| Crystal | Symmetry | Theory | Conduction-band effective mass [mₑ] |
|---|---|---|---|
| Ca2TiPtO6 | C2/m | DFT (PBEsol) | 0.83 |